## Zn4Zr2SiGeN8 (space group P1)
DFT (LDA) results
CBM effective mass: 0.38 m₀

## CdZnAl3GaO8 (space group P-1)
DFT-PBE results
CBM effective mass: 0.28 m₀

## Zn2CdCaBr8 (space group P-1, No. 2)
GLLB-SC results
CBM effective mass: 0.35 m₀

## Zn4ScNaN4 (space group P2/m, No. 10)
PBE+U results
CBM effective mass: 0.18 m₀

## BiSbSTe2 (space group R3m, No. 160), freestanding sheet, 1 monolayer
PBE+D3(BJ) results
CBM effective mass: 0.10 m₀

## Sn3ZnO4 (space group I4mm, No. 107)
r2SCAN+D3(BJ)-ATM results
CBM effective mass: 0.33 m₀

## ordered GeS0.5Se0.5 (space group Pmc21, No. 26)
GLLB-SC results
CBM effective mass: 0.26 m₀

## Hf3Se5S (space group P31m, No. 157)
DFT (LDA) results
CBM effective mass: 0.46 m₀